Calculated properties

HSE06 (VASP, unrelaxed) gives B_Ge on the film side of the a-Ti0.50(Si,Ge)0.50/Si0.5Ge0.5 contact (sample 13, site 3, neighbors: 5 Ti + 1 Ge + 1 Si) a segregation energy from the bulk of -0.61 eV and a shift of the electron barrier of 0.005 eV.

CCSD(T) at the basis limit gives H3Si-SiH2OH bond activation by insertion of Al(CH3) an insertion barrier of 61.61 kJ/mol, a reaction energy of -105.94 kJ/mol and a singlet-triplet gap of the attacker of 205.22 kJ/mol.

HSE06 with spin–orbit coupling predicts that the As-for-Si substitution at plane 5, site 2 (4-fold coordinated by Si) in a-Hf0.50Si0.50-on-Si contact sample 2 has a segregation energy from the bulk of -0.41 eV and a shift of the electron barrier of -0.575 eV.

HSE06 with spin–orbit coupling predicts that C for Si in plane 1 (site 3, with 3 Co and 2 Si as neighbours) at a contact of amorphous Co0.50Si0.50 on Si, sample 4 has a segregation energy from the bulk of 0.78 eV and a shift of the electron barrier of 0.260 eV.